{"compound": "Mg2BrI3", "space_group": "Pm", "method": "HSE06+D3", "V/N [A^3/atom]": 33.5}
{"compound": "tetragonal MgO", "space_group": "P4₂/mnm", "system": "uniaxial strain ∥ [110]: -1.5%, transverse dimensions constant", "method": "r²SCAN", "energy relative to the unstrained structure [meV/atom]": 1.943, "stress along the uniaxial loading direction (positive for tension) [GPa]": -2.943}
{"compound": "trigonal RbIrTe₂", "space_group": "P-3m1", "method": "PET-OMAD-S (machine-learned potential)", "VRH shear modulus G [GPa]": 26.55, "VRH Young's modulus [GPa]": 67.50, "second-order elastic constant C11 [GPa]": 102.9, "second-order elastic constant C12 [GPa]": 37.73, "second-order elastic constant C13 [GPa]": 27.18, "second-order elastic constant C33 [GPa]": 65.91}
{"compound": "AuCu3-type LaPb₃", "method": "GGA-PBEsol", "average DOS within approximately ±0.4 eV of the Fermi level [states/eV per atom]": 0.588, "VRH shear modulus G [GPa]": 25.86, "VRH Young's modulus [GPa]": 67.18, "second-order elastic constant C11 [GPa]": 79.99, "second-order elastic constant C12 [GPa]": 43.52, "second-order elastic constant C44 [GPa]": 32.68}
{"compound": "monoclinic AuAsO₂", "space_group": "P2₁/m", "system": "+1.6% (001) biaxial strain", "method": "r²SCAN", "remark": "doubtful: this method may have relaxed the cell to another structure than the given one; without LO-TO splitting", "maximum zone-center phonon frequency (no LO-TO splitting) [cm⁻¹]": 726}
{"compound": "zinc-blende ZnSe", "space_group": "F-43m", "system": "-3% uniaxial strain along [001]", "method": "LDA", "energy relative to the unstrained structure [meV/atom]": 3.153, "stress along the uniaxial loading direction (positive for tension) [GPa]": -1.473}
{"compound": "tetragonal Mg₃BN₃", "space_group": "P4/mmm", "system": "uniaxial strain ∥ [001]: +2.4%, transverse dimensions constant", "method": "DD-r2SCANH", "computed Eg (direct) [eV]": 2.384}
{"compound": "monoclinic Sb₂AsS₂", "space_group": "C2/m", "method": "r2SCAN+D3(BJ)", "average distance from As to its 3 nearest neighbors [Å]": 2.603}